| formula | system | method | remark | result |
|---|---|---|---|---|
| B at the Σ5 (001) twist GB in fcc Rh | 1 solute atom per 0.72 nm² | RPBE | only its sign in r2SCAN was checked against measurements | Rice-Wang change in work of separation per solute atom, solute at its most stable site on either fracture surface (negative if embrittling) -0.17 eV |
| polar o-phase (Pca21) Hf0.5Zr0.5O2 (100) film with 6 layers of metal ions and vacuum on both sides | P ∥ c, alternating Hf/Zr planes, 3 H2O(ads)/26 Å² on each face | one-shot HSE06 on r2SCAN+rVV10 orbitals and geometries | not checked against measurements; some molecules are loosely bound and turn easily; sensitive to the arrangement of H; the k-mesh can miss a band edge | electron affinity E_vac − EC (bulk EC, surface with positive bound polarization charge) 0.30 eV; electron affinity of the P− face measured from the bulk EC 1.60 eV |
| underdense amorphous InGaZnO4 of density 5.53 g/cm³ | O atom (bonded to 1 In, 1 Ga and 2 Zn; 3.34 Å from the defect) at interstitial H (charge +1; as a hydroxyl; nearest metals In at 2.6 Å, In at 2.6 Å, Ga at 2.8 Å, Zn at 3.1 Å and In at 3.1 Å) | HSE06 on r2SCAN geometries | such values missed their lab check; a learned potential made the glass; includes a lasting rearrangement of the glass | ¹⁷O QCC (C_Q) 1.40 MHz |
| rocksalt titanium monocarbide | fluorine atom occupying a carbon lattice site (FC) | RPBE | not checked against measurements | diagonal component of the isotropic elastic dipole tensor, P11 = P22 = P33 (positive for lattice expansion) 5.9 eV |
| solid Ag(C9H27Si4)(C11H20N2) (C9H27Si4 has SMILES C[Si](C)(C)[Si-]([Si](C)(C)C)[Si](C)(C)C, C11H20N2 has SMILES CC(C)(C)n1[c-][n+](C(C)(C)C)cc1) | crystalline molecular solid, P21/c symmetry, primitive-cell Z = 4 | rev-vdW-DF2 | - | average Ag-C bond distance 2.139 Å; average Ag-Si bond distance 2.393 Å; intermolecular d_min(H···H) 2.15 Å; intermolecular d_min(C···H) 2.85 Å; intermolecular d_min(Si···H) 3.33 Å; intermolecular d_min(Ag···C) 3.77 Å |
| regular Hf-O bond near the interface of HfO2/nitrided SiO2 on Si(001) | 1.1 Å into the amorphous SiO2 from interface 2, the first interface of SiO2 with HfO2, total charge 0, reaction: Hf-O + H2O → Hf-OH + H-O | DFT (r2SCAN) | one path at one site in one model; not checked against measurements | formation energy of the initial state from the neutral site and gas-phase H2O -0.39 eV |
| reaction Ru(Me-amd)2* → Ru(CH3NC(CH3)NCH2)(Me-amd)* + H* on Ru(10-11) | Me-amd: N,N'-dimethylacetamidinate | rev-vdW-DF2 | this method puts whole depositions too far uphill | reaction energy relative to isolated adsorbed species, without coadsorbate interactions -0.36 eV |
| methylated amorphous SiO2 (a model of SiOCH), with 2.8 Si-CH3 and 1.4 OH per nm², carrying the product of O-H* + Ru(C6H6)(chd) → O-Ru(C6H6)(chd·H)* | reaction Ru(C6H6)(chd·H)* + H2 → RuH(C6H6)(chd·H)* + H* (with that H on an atom that held the fragment), 1.45 nm² surface unit cell | r2SCAN+rVV10 | one patch of a glass that a learned potential made; the slab may have a lower form | H–O separation at the saddle point for the bond that forms 1.82 Å; Ru–H separation at the saddle point for the bond that forms 2.13 Å; H-H distance at the transition state, for a bond that the reaction breaks 0.78 Å; lower bound on the imaginary frequency of the transition state 209 cm-1 |
| a free-standing (101) film of 5 cation layers cut from tetragonal (P42/nmc) HfO2 | indexed on a 3.6 × 3.6 × 5.2 Å cell, with 4 × (O added as a peroxide) on each face per 45 Å² cell | one-shot HSE06 on r2SCAN+rVV10 orbitals and geometries | not checked against measurements | energy of the parent bulk crystal relative to the bulk monoclinic (P21/c) phase 155.5 meV per cation |
| scission of surface-bound MoO(OH) into surface-bound MoO and OH on Mo(111) | - | optB88-vdW//rev-vdW-DF2 | the same calculation in rev-vdW-DF2 missed its lab check; no saddle was found on the path | barrier along the proposed path, relative to the adsorbed reactant 0.65 eV |
| bare Cu(111) | isopropoxodimethylaluminium adsorbed on a full inhibitor layer of acetylacetone (enol) (bound by Hacac → C5H7O2* + ½ H2; 2.7 per nm²), less one molecule per cell,, 1.48 nm² cell, gas at 10 Pa | transition-state theory on optB88-vdW//r2SCAN+rVV10 | not checked against measurements; with estimated vibrations | log10(θ) at adsorption-desorption equilibrium for the intact molecule, 250 °C, reactions ignored 0.0 |
| Σ99 (557)[1-10] symmetric tilt grain boundary in diamond-cubic C | - | DFT (PBEsol) | not checked against measurements; a lower structure may exist | grain-boundary energy, γGB 2.552 J/m^2 |
| reaction cyclo[CCHCHCHCH]* → cyclo[CCCHCHCH]* + H* on Si-terminated C49-TiSi2(021) (axes a < c < b) | - | harmonic transition-state theory on optB88-vdW//rev-vdW-DF2 | the same calculation in rev-vdW-DF2 missed its lab check on barriers | log10(kf/s⁻¹) at 200 °C 11.3; log10(kf/s⁻¹) at 300 °C 11.6; log10(kf/s⁻¹) at 400 °C 11.8; log10 of the site-normalized backward rate constant in s⁻¹ at unit coverages, 300 °C 7.9 |
| gaseous HfCp2F2 | name: bis(cyclopentadienyl)difluorohafnium | binary-encounter-Bethe (BEB) theory on Hartree-Fock orbitals with an ωB97M-V threshold | not checked against measurements; Hartree-Fock's electronic state may differ from DFT's | peak total electron-impact ionisation cross-section 25.4 Å²; electron kinetic energy at the ionisation cross-section peak (E_peak) 82 eV |
| amorphous In-Ga-Zn-O (In:Ga:Zn = 1:3:6) | Zn atom (bonded to 4 O; 3.82 Å from the defect) at an O vacancy holding one H (charge -1; as H on metal; the missing O was bonded to 1 Ga and 3 Zn; nearest metals Zn at 1.4 Å, Zn at 1.4 Å, Zn at 1.6 Å, Zn at 3.4 Å and Zn at 3.4 Å) | DFT (r2SCAN) | not checked against measurements; a learned potential made the glass; metals trap two of the electrons, and in HSE06 such forms are almost never as stable as charge +1; without the cell's charged background, about 0.2 eV higher per unit of positive charge; with the core hole its sign may differ | initial-state chemical shift of the Zn 1s binding energy from its mean in the defect-free film -0.08 eV; ΔEB(Zn 1s, initial state) with respect to the same site in the defect-free cell -0.01 eV |
| clean CoSi2(111) surface with Si–Co–Si trilayer termination | O atom (in CHO; bonded to C, and to Si of the surface) of reacted HCOOH (split into OH (on Si) and CHO (on Co and Si)), adsorbed at an areal density of 0.91/nm² | PBEsol ΔSCF on r2SCAN+rVV10 geometries | not checked against measurements; other products may be lower | O 1s core-electron binding energy shift (ΔCEBE) relative to O bound to C in an isolated HCOOH molecule once the adsorbate-free substrate's work function is added -1.93 eV |
| formation of Sn(OH)3(OOH) and Sn(OH)3(NH2) from H2O2 and Sn(OH)3(NHSn(OH)3) in an aqueous medium | 1 molar in pure water, molecules treated as undissociated, explicit solvent omitted | ωB97M-V/SMD//B3LYP-D4 | checked against only a few measurements | reaction free energy at 25 °C 1.9 kJ mol⁻¹; electronic reaction energy 15.1 kJ mol⁻¹ |
| clean AlN(10-10) | N atom (bonded to 2 C and Si, and to Al of the surface) of intact adsorbed SiMe3(NMe2), adsorbed at an areal density of 1.08/nm² | HSE06 ΔSCF on r2SCAN+rVV10 geometries | its lab check passed, but had no case like this; at best metastable, as a reacted form is lower | N 1s BE (vs. E_vac of the adsorbate-free surface, one-point calibration to experiment) 404.85 eV; N 1s relative binding energy (substrate line set to zero) 3.73 eV |
| SiH3N(CH3)2 on Si-terminated NiSi2(111) | - | rev-vdW-DF2 | this method missed its lab check on binding energies | G_ads (harmonic), 10 Pa, 200 °C 0.48 eV; G_ads (harmonic), 10 Pa, 300 °C 0.76 eV; G_ads (harmonic), 10 Pa, 400 °C 1.03 eV |
| Si–Si cleavage through H3PO4-assisted water attack on Si(OH)3-SiH3 (a molecular model of silicon) in aqueous solution | extra explicit waters: 3, etchant: 1 M, mechanism: associative | ωB97M-V/C-PCM//B3LYP-D4 | this method missed its lab check; in ωB97M-V/SMD it lies below a neighboring minimum, so is no barrier from that side | ΔG‡(TS1) vs. separated reactants (Si–O formation, 25 °C) 67.8 kJ mol⁻¹ |
| cyclo[C(CH3)(SiCl3)CHCHCHCH] adsorbate on PtSi(011) with Si termination (axes b < a < c) | - | rev-vdW-DF2 | - | minimum adsorbate–surface C–Si distance 1.94 Å; longest C-C bond length in the adsorbate 1.58 Å; carbon–silicon bond length in the adsorbate 1.92 Å; silicon–chlorine bond length in the adsorbate 2.06 Å |
| CHC overlayer on Al3Sc(111) with both Al and Sc exposed | 1.16 nm² surface supercell | RPBE//rev-vdW-DF2 | not checked against measurements; the surface itself rearranges; at best metastable in rev-vdW-DF2; lies above a mixture of thinner and denser layers in rev-vdW-DF2; may be far too high, as forms that rebuild the surface were set aside | mean formation energy per adsorbate at 7.7 per nm², against CH4(g) and H2(g) 4.07 eV |
| single Ti atom on freestanding pristine monolayer 1T-ZrS2 | - | HSE06+rVV10 on r2SCAN+rVV10 geometries | not checked against measurements; assumes that the spin changes freely | energy barrier for passing through the monolayer from the landing site 2.87 eV |
| t-ZrO2 (101) slab in vacuum (P42/nmc, 5 cation layers) | top and bottom surfaces each with 1 H2O added per 45 Å², Miller indices of the 3.6 × 3.6 × 5.2 Å cell | one-shot HSE06 on r2SCAN+rVV10 orbitals and geometries | this method missed its lab check; sensitive to the arrangement of H; the k-mesh can miss a band edge | ionisation energy from the bulk band edge (mean of both faces) 7.92 eV |